DFT results

crystal & space group & theory & CIELAB lightness L* & a* & CIELAB b* & CIELAB chroma C* \\
\hline
IrRu & Pmma, no. 51 & r2SCAN meta-GGA & 86 & -3 & -4 & 5 \\
Sn4Rh3NiSr2 & P-4m2, no. 115 & r2SCAN meta-GGA & 80 & 0.00 & 11 & 11 \\